DFT results

According to r²SCAN on HSE06 geometries, the Si_Ga-Si_Ga associate in zincblende gallium monophosphide (charge +1, spin 1/2, about C2v symmetry, nucleus: P with 4 Ga at 2.34 to 2.36 Å, 5.9 Å from the atom with the most spin, mean of 2 alike) (remark: the isotropic part lacks core polarization) has an A_iso(³¹P) of 93.8 MHz and an anisotropic part of the ³¹P hyperfine tensor, (A∥ − a_iso)/2 of 4.15 MHz.